Formula & Symmetry & System & Theory & Vacuum work function [eV] \\
\hline
Sb$_{16}$Se$_3$ & R$\bar{3}$m, No. 166 & (0001) facet, outermost layer Se, subsurface Sb & r2SCAN+rVV10 & 5.11 \\